Computed values

tetragonal BaSrRuO$_{4}$ in I4mm ((001)-plane biaxial strain: +2%) was studied in r2SCAN meta-GGA, where its density of states within about 0.2 eV of the Fermi energy equals 0.606 states/eV per atom.
trigonal ZrPt$_{2}$Se$_{6}$ in P$\bar{3}$m1 (same cell size and shape as TiPt$_{2}$Se$_{6}$) was studied in PBE+D3(BJ), where its density of states within about 0.2 eV of the Fermi energy equals 0.160 states/eV per atom.